Calculated properties

MgO₂Sn, two-dimensional crystal
functional: WC
remark: doubtful
EA: 2.47 eV

AsZn(001) slab [#61], d_slab = 7.6 Å
functional: rev-vdW-DF2
valence band maximum below the vacuum level: 4.93 eV